Calculated properties

MoPdGe [P-62m] was studied in r2SCAN, where its volume equals 15.1 Å³ per atom.
Within GFN1-xTB (tight binding), GeSi2 [Imma] (uniaxial strain ε = +0.5% along [010]) is found to have a volume of 22.7 Å³ per atom.
Ga4BAs5 [I-4m2] (+2% uniaxial strain along [100]) was studied in HSE06, where its lattice constant c equals 27.73 Å, its density equals 5.220 g/cm³, its mean distance to the nearest neighbour equals 2.371 Å, its shortest distance from B to its first shell of neighbours equals 2.228 Å, its longest distance from B to its first shell of neighbours equals 2.260 Å and its mean transverse strain equals -0.410 %.
Within PBEsol, Ag3ScAs2O8 [C2/m] (pressurized to 8 GPa) is found to have a calculated smallest direct gap of 0.964 eV.
PdAu [Pmmn] (constrained to the AuCu lattice) was studied in PBEsol+DMFT, where its largest lasting moment of a d shell in the paramagnet equals 0.048 μB, its largest instantaneous moment of a d shell equals 0.650 μB and its mass enhancement of the quasiparticles equals 1.070.
In4SnSb [P4mm] was studied in r2SCAN, where its resistivity times mean free path, ρλ (along c) equals 15.85 10⁻¹⁶ Ω m².
Al2ZnCuAu2Ti2 [P-4m2] was studied in r2SCAN+SOC (remark: doubtful: it includes the strain energy of another functional's geometry), where its formation energy equals -0.37 eV per atom.
ReVS3Se [P3m1] was studied in r2SCAN+D3(BJ) (remark: doubtful: a missing or small moment may come from starting with too little spin, or none), where its formation energy equals -0.71 eV per atom.
Pt2S3Te [P3m1] (+3% biaxial strain in (0001), no Poisson relaxation) was studied in r2SCAN+D3(BJ), where its density of states within about 0.2 eV of the Fermi level equals 0.108 states/eV per atom, its energy relative to the unstrained cell equals 25.51 meV/atom and its mean in-plane stress, positive in tension equals 6.435 GPa.
K2AuCoO4 [Pm] was studied in SevenNet-0 (machine-learned potential), where its shear modulus (Hill average) equals 11.11 GPa, its Young's modulus (Hill average) equals 30.29 GPa, its highest zone-centre vibration of the computed cell equals 563.9 cm⁻¹, its Poisson's ratio (Hill average) equals 0.363, its longitudinal speed of sound in a polycrystal equals 3.495 km/s and its transverse speed of sound in a polycrystal equals 1.620 km/s.
Ni4N [Pm-3m] was studied in r2SCAN, where its density of states within about 0.2 eV of the Fermi level equals 1.371 states/eV per atom, its spin polarisation near the Fermi level equals -66.17 % and its largest spin moment on one atom equals 0.789 μB.
Within OFR2, PbSn6Si3 [R3m] (remark: doubtful: it includes the strain energy of another functional's geometry) is found to have a formation energy of 0.21 eV per atom.